DFT results

cinnabar-type HgTe | r²SCAN+rVV10 | shallow-donor binding energy in the hydrogenic effective-mass approximation 6.2 meV | effective Bohr radius of a hydrogenic donor 36.1 Å | effective static dielectric constant seen by a point charge 32.3
MgIn10Se8S8 (R-3m) | r²SCAN+rVV10 | shallow-donor binding energy in the hydrogenic effective-mass approximation 6.4 meV | effective Bohr radius of a hydrogenic donor 72.2 Å | effective static dielectric constant seen by a point charge 15.5
ZnSnF4 (C2/c) | r2SCAN | shallow-donor binding energy in the hydrogenic effective-mass approximation 35.0 meV | effective Bohr radius of a hydrogenic donor 9.8 Å | effective static dielectric constant seen by a point charge 21.9
RbNdO2 (R-3m) | r2SCAN | shallow-donor binding energy in the hydrogenic effective-mass approximation 55.56 meV | effective Bohr radius of a hydrogenic donor 8.0 Å | effective static dielectric constant seen by a point charge 16.4
Ag2HgGeSe2S2 (Pc) | r2SCAN | shallow-donor binding energy in the hydrogenic effective-mass approximation 6.7 meV | effective Bohr radius of a hydrogenic donor 75.1 Å | effective static dielectric constant seen by a point charge 14.3
InGeSiAs (I212121) | r2SCAN | shallow-donor binding energy in the hydrogenic effective-mass approximation 3.7 meV | effective Bohr radius of a hydrogenic donor 117.3 Å | effective static dielectric constant seen by a point charge 16.5
MgSn2O3 (Pnma) | r2SCAN | shallow-donor binding energy in the hydrogenic effective-mass approximation 26.8 meV | effective Bohr radius of a hydrogenic donor 16.7 Å | effective static dielectric constant seen by a point charge 15.9
Tl3Ga5O12 (Ia-3d) | r2SCAN | shallow-donor binding energy in the hydrogenic effective-mass approximation 10.0 meV | effective Bohr radius of a hydrogenic donor 44.0 Å | effective static dielectric constant seen by a point charge 16.3
spinel Y2ZnSe4 | r²SCAN+rVV10 | shallow-donor binding energy in the hydrogenic effective-mass approximation 14.3 meV | effective Bohr radius of a hydrogenic donor 34.1 Å | effective static dielectric constant seen by a point charge 14.7
SrCa2GeS4 (Pm) | r2SCAN | shallow-donor binding energy in the hydrogenic effective-mass approximation 33.2 meV | effective Bohr radius of a hydrogenic donor 16.9 Å | effective static dielectric constant seen by a point charge 12.6
CdGa2SiAs4 (I-42m) | r²SCAN+rVV10 | shallow-donor binding energy in the hydrogenic effective-mass approximation 4.6 meV | effective Bohr radius of a hydrogenic donor 111.3 Å | effective static dielectric constant seen by a point charge 13.9
Zn3BN3 (P63/mmc) | r2SCAN | shallow-donor binding energy in the hydrogenic effective-mass approximation 30.5 meV | effective Bohr radius of a hydrogenic donor 21.5 Å | effective static dielectric constant seen by a point charge 10.8
Ca3GeSe2S2 (Pmn21) | r²SCAN+rVV10 | shallow-donor binding energy in the hydrogenic effective-mass approximation 8.0 meV | effective Bohr radius of a hydrogenic donor 27.9 Å | effective static dielectric constant seen by a point charge 31.3
Mg3BeAl4Si4C9 (Cmcm) | r2SCAN | shallow-donor binding energy in the hydrogenic effective-mass approximation 12.3 meV | effective Bohr radius of a hydrogenic donor 28.1 Å | effective static dielectric constant seen by a point charge 21.1
Ca4Ga7AlO16 (Pm) | r2SCAN | shallow-donor binding energy in the hydrogenic effective-mass approximation 30.25 meV | effective Bohr radius of a hydrogenic donor 16.9 Å | effective static dielectric constant seen by a point charge 14.0
Mg3ZnSc8Se16 (R3m) | r²SCAN+rVV10 | shallow-donor binding energy in the hydrogenic effective-mass approximation 29.7 meV | effective Bohr radius of a hydrogenic donor 16.3 Å | effective static dielectric constant seen by a point charge 14.8